Calculated properties

When Sc₄CSn₂(001) surface (space group #139) (14.8 Å film) is calculated with DFT (PBEsol), the surface energy per unit area is 0.7 J m⁻².

We ran DD-r2SCANH on a Bi dopant on a Se site (BiSe) in AgYBaSSe₂ (space group #63) (1 in 12) and found that its cell spin magnetic moment is 1 μ_B and its largest single-site spin moment (m_max) is 0.299 μ_B.

When Hf₅MgN₆(010) surface (space group #12) (14.2 Å film) is calculated with r2SCAN meta-GGA, the surface energy per unit area is 3.3 J m⁻².

When the (11-20) surface of Pb3SnS3Se (space group R3m) (8.4 Å film) is calculated with DFT-LDA, the conduction band minimum below the vacuum level is 3.7 eV.

When NiTiHfSi₂ (space group #26) is calculated with HISS, the V/N is 14 Å³ per atom.

When HfIn₂O₅(001) surface (space group #63) (16.1 Å film) is calculated with HSE06 hybrid DFT, the average nearest-neighbor distance is 2.036 Å, the extent of the slab's atomic coordinates along the surface normal is 14.03 Å and the minimum nearest-neighbour distance is 1.925 Å.

When HfCu₂SSe₂(001) surface (space group #12) (13.3 Å film) is calculated with HISS (remark: doubtful: it includes the strain energy of another functional's geometry), the surface energy per unit area is 0.3 J m⁻².

We ran WC on the neutral F interstitial (Fᵢ) in Zn₄RbAs₃ (space group #123) (32-atom cell, from the pure elements) (remark: doubtful: it includes the strain energy of another functional's geometry) and found that its E_f is -2.7 eV.

We ran r2SCAN meta-GGA on a neutral missing Y atom (VY) in Ga₂Zn₆Y (space group #123) (36-atom cell, from the pure elements) (remark: doubtful) and found that its E_f is 3.3 eV.

When a Ga dopant on an In site (GaIn) (14-fold site) in ordered Sr₀.₅Ca₀.₅LaIn₂ (space group #166) (1 in 16) is calculated with r2SCAN+SOC, the electronic density of states near the Fermi level (within about 0.4 eV) is 0.614 states/eV per atom.

When a N dopant on an O site (NO) (site 1 of 3) in MoSmO₄Cl (space group #12) (12.5% N) is calculated with mTASK, the computed widest DOS gap near the Fermi level E_F is 2.285 eV and the computed occupied-unoccupied gap is 0.819 eV.

When HgTl₂Se₂(010) surface (space group #55) (22.8 Å film) is calculated with DFT (PBEsol), the valence band maximum below the vacuum level is 5.1 eV.

We ran r2SCAN+SOC on a neutral missing Si atom (VSi) (next to 3 Au) in CuAuY₂Si₂ (space group #187) (24-atom cell) and found that its electronic density of states near the Fermi level (within about 0.4 eV) is 0.462 states/eV per atom.

We ran HSE06 hybrid DFT on ordered PdIn₀.₇₅Al₀.₂₅(110) surface (space group #123) (8.9 Å film) and found that its work function is 4.5 eV.

We ran r2SCAN meta-GGA on Cu₂GeSe₂Te(100) surface (space group #44) (8.1 Å film) and found that its conduction band minimum below the vacuum level is 4.9 eV.

When Pt substituting for Ru in CsCl-type RuSi (space group Pm-3m) (1 in 16) is calculated with BEEF-vdW (remark: doubtful), the electronic density of states near the Fermi level (within about 0.4 eV) is 0.373 states/eV per atom.

When Ga₂AlCd₃As₃Se₃ (space group #8) is calculated with r2SCAN meta-GGA, the V/N is 25 Å³ per atom.

We ran HSE06 hybrid DFT on the (110) surface of Ir2O2F3 (space group C2/c) (8.7 Å film) (remark: doubtful) and found that its computed E_gap is 0.3 eV.

We ran HSE06 hybrid DFT on a neutral Bi vacancy in Cs4Ag2PBi (space group Amm2) (32-atom cell) and found that its computed widest DOS gap near the Fermi level E_F is 1.104 eV and its computed occupied-unoccupied gap is 0.000 eV.

When ordered Mg₆ZnIn₁.₅Ga₀.₅ (space group #174) is calculated with DFT (PBEsol), the ΔE_f is -0.1 eV atom⁻¹.

When CoFe₃Ti₁₂ (space group #12) is calculated with optPBE-vdW (remark: doubtful: it includes the strain energy of another functional's geometry), the formation energy referenced to the Immm phases of Ti₃Fe and Ti₃Co is 1.878 meV atom⁻¹.

We ran r2SCAN meta-GGA on a neutral missing Cu atom (VCu) in Cu₃K₃P₂ (space group #166) (32-atom cell) and found that its cell spin magnetic moment is 0.999 μ_B and its largest single-site spin moment (m_max) is 0.139 μ_B.

We ran DFT (PBEsol) on an Al dopant on a Ga site (AlGa) in GaPd₅Y (space group #123) (1 in 4) and found that its substitutional energy is -0.4 eV.

When a Lu dopant on a Pt site (LuPt) (next to 10 Pt and 2 Ti) in Pt₈Ti (space group #139) (1 in 24) is calculated with r2SCAN+SOC (remark: doubtful: it includes the strain energy of another functional's geometry), the substitutional energy is -2.7 eV.

When SrLi₂Se₂(112̄0) surface (space group #164) (12.9 Å film) is calculated with SG4, the valence band maximum below the vacuum level is 4.7 eV.

We ran DFT (PBEsol) on the (11-20) surface of Cs2LiCrBr6 (space group P-3m1) (11.2 Å film) and found that its valence band maximum below the vacuum level is 5.6 eV.

When the (010) surface of La2AgSi (space group P21/m) (4.4 Å film) is calculated with r2SCAN meta-GGA, the work function is 2.6 eV.

When a neutral H interstitial in MoGa3 (space group P42/mnm) (32-atom cell, Ga-rich) is calculated with PET-OMAD-S (machine-learned potential), the E_f is -0.1 eV.

We ran DFT (PBEsol) on CoBaSi (space group #129) (remark: without LO-TO splitting) and found that its ω_max(Γ) is 395 cm-1.

When a neutral Si vacancy (site 2 of 7) in Si7C4Ge3 (space group P1) (28-atom cell) is calculated with r2SCAN meta-GGA (remark: doubtful: the result may have an error that comes from the set-up or the analysis), the mean radial shift ⟨Δr⟩ of the defect's first neighbours (negative if inward) is 0.211 Å.

When a neutral S-on-Se antisite defect (SSe) (site 7 of 7) in ordered ZnS₀.₁₂₅Se₀.₈₇₅ (space group #160) (48-atom cell) is calculated with DFT (PBEsol), the computed widest DOS gap near the Fermi level E_F is 1.240 eV and the computed occupied-unoccupied gap is 1.240 eV.

We ran rVV10 on a freestanding sheet of NiMnSTe (space group #160) (2 layers) and found that its electronic density of states near the Fermi level (within about 0.2 eV) is 0.561 states/eV per atom, its spin polarisation near the Fermi level is 38.53 % and its largest single-site spin moment (m_max) is 3.538 μ_B.